Calculated properties

| Compound | Symmetry | System | Method | Remark | Result |
|---|---|---|---|---|---|
| bare (1̄11) surface of monoclinic HfO₂ | - | ligand transfer O* + SOCl2 → O-SOCl* + Cl*, which hands Cl to a top Hf atom (originally bonded to 6 O), surface unit cell of 1.31 nm² | HSE06-D3(BJ)//r2SCAN+rVV10 | not checked against measurements; the ligand ends on another atom | ΔE_rxn (separated reactants → product) -3.30 eV |
| amorphous In-Ga-Zn-O (In:Ga:Zn = 2:1:2) | - | O atom (bonded to 1 In and 3 Zn; 3.96 Å from the defect) at interstitial H (charge -1; as a hydroxyl; nearest metals Zn at 2.5 Å, In at 2.7 Å, Ga at 2.7 Å, Ga at 2.9 Å and Ga at 3.0 Å) | r2SCAN | such values missed their lab check; a learned potential made the glass; it may ionize in a larger cell; metals trap two of the electrons, and in HSE06 such forms are almost never as stable as charge +1; includes a lasting rearrangement of the glass | ¹⁷O quadrupole coupling constant (C_Q) 2.52 MHz; EFG asymmetry parameter η 0.46 |
| H-free amorphous silicon oxycarbide with 9 at.% C (Si₄₂C₁₀O₆₄ model) | - | one triplet O2 molecule, at the bottleneck of one cell, ring of 10 Si, 1 C and 9 O atoms, centered 2.35 Å from the nearest atom of the unperturbed glass, shortest contact O–O 2.49 Å | r2SCAN+rVV10 | the glass is a bond-switching model; the search can miss sites where the gas takes an electron or reacts | diffusion jump length λ 5.6 angstrom; greatest start-to-end displacement of an atom of the glass matrix in the activated hop 0.1 angstrom; ETS − E(shallower site) for that single hop at coarser settings 0.59 eV; single-jump Ea from the more stable side (coarser settings) 0.62 eV |
| C | Fd-3m | Ti on C's site, charge -1, spin 1/2, about D2d symmetry, nucleus: C with 4 C at 1.49 to 1.56 Å, 2.57 Å from the atom with the most spin, mean of 8 alike | r2SCAN on HSE06 geometries | - | N↑ − N↓ in the atom's Voronoi cell 0.014 electrons |